DFT results

DFT (r2SCAN) run on Cr3Si-type triniobium aluminide, -1% biaxial strain parallel to (110) finished: density = 7.341 g/cm^3, average nearest-neighbour interatomic distance = 2.650 Å, shortest Nb–neighbor distance in the first coordination shell = 2.564 Å, maximum distance from Nb to its first-shell neighbors = 3.251 Å, out-of-plane strain ε_⊥ for the (110) orientation = 1.521 % [expt.: unstrained Nb3Al (Pm-3n): density = 7.29 g/cm³]